Computed values

r2SCAN run on amorphous Ga-Zn mixed oxide with a molar Ga-to-Zn ratio of 5:1, 12 Zn atoms, non-defective cell, melt-quench realization 8 (remark: not checked against measurements; a learned potential made the glass) finished: standard deviation over atoms of the initial-state Zn 1s shift = 0.32 eV, lowest initial-state Zn 1s binding-energy shift (relative to their mean) = -0.47 eV, highest initial-state Zn 1s binding-energy shift (relative to their mean) = 0.44 eV